* the reaction Mo(NH3)Cl4* → Mo(NH2)Cl4* + H* on Mo/N-terminated β-Mo2N(001): r2SCAN+rVV10//rev-vdW-DF2 (remark: this method puts whole depositions too far uphill; may include the slab's own magnetism) reaction energy (each species adsorbed separately) -0.13 eV
* dissociation of adsorbed CH₃C(CH₂)CHC(CH₂)CH₂ into adsorbed CH₃C(CH)CHC(CH₂)CH₂ and H on Ru(101̄5): RPBE//rev-vdW-DF2 (remark: not checked against measurements) reaction energy (each species adsorbed separately) 0.20 eV
* the reaction Rh(hfac)* + O* → Rh(CF3C(O)CC(CF3)O)* + OH* on Rh(211), hfac: hexafluoroacetylacetonate: RPBE//rev-vdW-DF2 (remark: this method puts whole depositions too far uphill) reaction energy (each species adsorbed separately) -0.15 eV
* dissociation of adsorbed BHCl into adsorbed BH and Cl on Mo(110): r2SCAN+rVV10//rev-vdW-DF2 (remark: not checked against measurements) reaction energy (each species adsorbed separately) -0.93 eV